DFT results

1. Ra$_{2}$TiSnO$_{6}$(311) surface (space group Fm$\bar{3}$m): r²SCAN E$_{vac}$ − E$_{VBM}$ 4.8 eV